Computed values

| compound | symmetry | case | functional | remark | result |
|---|---|---|---|---|---|
| transition state of the gas-phase oxidative addition Cu(hfac) + N2H4 → Cu(hfac)(NH2)2 | - | singlet path; hfac: hexafluoroacetylacetonate | ωB97X-D3(BJ) | spin-contaminated | magnitude of the imaginary vibrational frequency 607 cm^-1; sum of Hirshfeld charges on the atoms of the first reactant -0.01 e; magnitude of the fragment spin population of reactant 1 0.32 |
| cubic BAs | F-43m, no. 216 | substitutional Ir on the B site (IrB) | DD-RSH-CAM | - | nearest-neighbor Ir-As distance (charge state 0) 2.26 Å; displacement of Ir from the lattice site in charge state 0 0.29 Å; nearest-neighbor Ir-As distance (charge state -1) 2.27 Å; displacement of Ir from the lattice site in charge state -1 0.29 Å |
| elementary step Mo(C6H6)2* → Mo(C6H6)* + C6H6* over Mo(110) in the presence of 9.1 preadsorbed NH species per nm² | - | 1.75 nm² cell | RPBE//rev-vdW-DF2 | the layer rearranges into a higher form than its reference, and a lower one may exist; the layer has a lower arrangement that the search missed; the barrier may be too high, as the path starts above the reactants' lowest state; the saddle has no imaginary mode on a rigid slab; DFT didn't follow the whole path; the reactant is unbound in this method, so this means little | barrier height from the adsorbed reactant to the transition state 1.31 eV |
| hydroxylated monoclinic HfO2(-111), with 2.3 terminal OH and 2.3 bridging OH per nm² | - | band of the Hf-O stretch of OH bonded to Hf (one mode per cell) at the reacting site after the step O-H* + RuCp2 → O-Ru(C5H5)* + CpH, 1.3 nm² cell | DFT-PBEsol | the product may have lower forms | ⟨d⟩ of the stretching bonds 2.039 Å |
| rhombohedral perovskite LaAlO3 | - | N–Ca complex (NO–CaLa), in its lowest form at each charge | DFT-HSE06 | rough, as the host's stress is far from linear; not checked against measurements | Ω_rel for q = +2 with EF at the valence-band maximum 7.0 Å³; relaxation volume in charge state +2 with the Fermi level at the conduction band minimum 4.1 Å³; slope of defect formation energy vs. (001) biaxial tensile strain, charge state +2, Fermi level at VBM -169 meV/%; minimum ∂E_form/∂ε over orientations, uniaxial tension along [100] with lateral relaxation, charge state +2, Fermi level at Ev -154 meV/%; max. dE_f/dε over orientations (uniaxial stress ∥ [100], tensile ε > 0, q = +2, EF = E_VBM) 64 meV/% |
| H interstitial in amorphous Al-Sn-Zn-O (Al:Sn:Zn = 1:2:4) | - | Fermi level at the conduction band minimum, against ½H2 | DD-PBE0 | a learned potential made the glass; not checked against measurements; some of its traps are shallow in r2SCAN, and may ionise in a larger cell | site-to-site standard deviation of the formation energy in charge state -1 0.42 eV |
| amorphous In2O3 (a-In2O3) | - | O atom (bonded to 4 In at 2.15 to 2.36 Å), defect-free, quenched sample 5 | LAK on r2SCAN geometries | such values missed their lab check; a learned potential made the glass | ¹⁷O C_Q 1.06 MHz |
| amorphous In-Zn-O with In:Zn = 1:3 | - | O atom (bonded to 4 Zn at 1.97 to 2.08 Å), defect-free, quenched sample 6 | LAK on r2SCAN geometries | such values missed their lab check; a learned potential made the glass | ¹⁷O C_Q -2.33 MHz |
| reaction Cu(P(CH3)3)(acac)* → Cu(acac)* + P(CH3)3* on Al-terminated θ-CuAl2(001) precovered with 5.5 C2H5 per nm² | - | 1.83 nm² cell, acac: acetylacetonate | rev-vdW-DF2 | this method missed its lab check on clean surfaces' barriers; the surface itself rearranges; an adsorbed state may be short-lived; it may split as it lands; the layer rearranges into a higher form than its reference, and a lower one may exist; a lower path, on which other bonds change too, may exist | barrier height from the adsorbed reactant to the transition state 0.69 eV |
| an extra Rh atom in amorphous SiBCN with 8% H | - | charge 0, mean over cells' lowest sites | DD-PBE0 on r2SCAN geometries | not checked against measurements; the glass is a bond-switching model; the guest binds to a flaw of the glass in some cells; the glass settled further in some cells; charge or spin leaves the guest in some cells | incorporation energy relative to an isolated Rh atom -4.20 eV |
| bare NiAl(110) | - | ordered monolayer of the thiol C11H25NS (R-SH → RS* + ½ H2, R = 11-aminoundecyl) | BEEF-vdW on rev-vdW-DF2 geometries | not checked against measurements; a small difference, which magnifies errors | grafting energy per additional molecule between grafting densities of 3.46 and 4.33 nm⁻² (negative = favourable) -1.9 eV |
| substitutional Cl at the O site in a-InGaZnO with In:Ga:Zn = 1:1:4 | - | at an O site originally bonded to Zn at 1.91 Å, Zn at 1.92 Å, In at 2.08 Å | DFT-HSE06 | a learned potential made the glass; not checked against measurements; one site in one model; one of its charges may have a lower form; includes a lasting rearrangement of the glass | (1−/1+) defect level below the bottom of the conduction band -0.80 eV |